DFT results

Q: What does HSE06-D3(BJ)//r²SCAN+rVV10 give for the reaction [C6H5N]H* + Ru(EtCp)2 → [C6H5N]Ru(EtCp)* + EtCpH (Ru(EtCp)2 = bis(ethylcyclopentadienyl)ruthenium) at a full inhibitor layer of aniline (bound by aniline → C6H6N* + H*; 1.7 per nm²) on bare a-HfO2 (lateral cell area: 1.19 nm²) (remark: not checked against measurements; one patch of a glass that a learned potential made)?
A: The apparent barrier (transition state vs. separated reactants) is 2.38 eV, the energy of the adsorbed products relative to the separated reactants is 1.51 eV and the overall energy change of reaction from isolated reactants to isolated products is 2.12 eV.